Simulation summary

ZrO₂ in the polar orthorhombic Pca2_1 structure with Sc replacing 6.25% of the cations and O vacancies on 1.56% (compensating) and 3.12% (uncompensated) of the O sites (all stresses relaxed to zero, one SQS model Zr₃₀Sc₂O₆₁, homogeneous (not domain-wall) switching with polar and spacer layers swapped) was studied in r2SCAN+rVV10 (remark: not checked against measurements), where its Ps = ΔP/2 along the c axis equals 52.5 μC/cm².

Within r2SCAN+rVV10, wurtzite Al₀.₆₇Sc₀.₃₃N with 16.7% Y on the cation sublattice (film orientation (0001), biaxial strain 0%, one Al₂₄Sc₁₆Y₈N₄₈ SQS, switching path: uniform, via layered hexagonal) is found to have a Ps = ΔP/2 along the c axis of 89.5 μC/cm², a mean anion displacement relative to the cations of 0.915 Å and an effective charge of an anion over its travel of -3.07 e.

Pca2₁ ZrO₂ (film orientation (101), biaxial strain +1%, switching mode uniform, path with polar and spacer layers exchanged) was studied in r2SCAN+rVV10 (remark: not checked against measurements), where its Ps = ΔP/2 along the c axis equals 51.0 μC/cm² and its spontaneous polarization Ps perpendicular to the film plane equals 36.3 μC/cm².